First-principles data

Formula	Symmetry	Case	Theory	Remark	ΔE relative to the P4̄m2 ordered structure (100% unlike pairs) [meV/atom]
tetragonal TiMnFe₂Ir₂Al₂	I4̄, tetragonal	-	r2SCAN	doubtful: it includes the strain energy of another functional's geometry	27.77
tetragonal ZrTiPd₂Si₂	P4̄m2, tetragonal	ordered P4̄m2 structure with 33% unlike-atom pairs	PET-OMat-S (machine-learned potential)	-	477.9
tetragonal Ti₂Ru₂CoCuAl₂	P4̄m2, tetragonal	ordered P4̄m2 structure with 33% unlike-atom pairs	SOGGA	doubtful	-36.56
tetragonal Ti₂FeIr₂CuGa₂	P4̄m2, tetragonal	ordered P4̄m2 structure with 67% unlike-atom pairs	optPBE-vdW	doubtful: it includes the strain energy of another functional's geometry	35.65